tetragonal CoNiCu3Al5 in P4mm by r2SCAN+rVV10 -> density of states within about 0.4 eV of the Fermi level 0.201 states/eV per atom, spin polarisation near the Fermi level 9.18 %, largest spin moment on one atom 0.850 μB
trigonal Mg3RuZn8 in P3m1, neutral magnesium vacancy (next to 4 Mg and 12 Zn), calculated in a cell of 36 atoms by PBEsol -> density of states within about 0.4 eV of the Fermi level 0.277 states/eV per atom
AgCu4AuSn2 in Amm2, neutral Cu-on-Au antisite, 32-atom cell by r2SCAN -> density of states within about 0.4 eV of the Fermi level 0.255 states/eV per atom
monoclinic ZrRuSi in P21/m by HSE06 -> density of states within about 0.4 eV of the Fermi level 0.377 states/eV per atom
hexagonal NbNiSn in P63/mmc, neutral nickel vacancy, calculated in a cell of 36 atoms by r2SCAN+rVV10 -> density of states within about 0.4 eV of the Fermi level 0.786 states/eV per atom
Sc5CN4 in I4/m, neutral Sc vacancy (next to 2 C and 4 N), 30-atom cell by rev-vdW-DF2 -> density of states within about 0.4 eV of the Fermi level 0.416 states/eV per atom
rhombohedral MnCr2GeS6 in R3, neutral interstitial copper atom, calculated in a cell of 30 atoms by PBEsol (remark: doubtful: the moment doesn't fit the electron count, so bands are partly filled on this k-mesh) -> density of states within about 0.4 eV of the Fermi level 0.480 states/eV per atom, spin polarisation near the Fermi level -54.18 %, net spin moment of the cell 20.25 μB, largest spin moment on one atom 2.439 μB
tetragonal Sr2AgCu3Sb4 in P-4m2 by HSE06 -> density of states within about 0.4 eV of the Fermi level 0.260 states/eV per atom
NiCu2Al in Cm, neutral Al vacancy, 36-atom cell by HSE06 -> density of states within about 0.4 eV of the Fermi level 0.348 states/eV per atom
tetragonal NbW3Mo2 in P4/mmm, vanadium-for-tungsten substitution (next to 8 W), 1/12 substitution by PBEsol -> density of states within about 0.4 eV of the Fermi level 0.482 states/eV per atom
ErIr2Si2 in I4/mmm, neutral Er vacancy, 25-atom cell by r2SCAN+SOC (remark: doubtful) -> density of states within about 0.4 eV of the Fermi level 0.594 states/eV per atom
tetragonal Ba4As in I4/m, potassium-for-barium substitution, 1/20 substitution by PBEsol -> density of states within about 0.4 eV of the Fermi level 1.033 states/eV per atom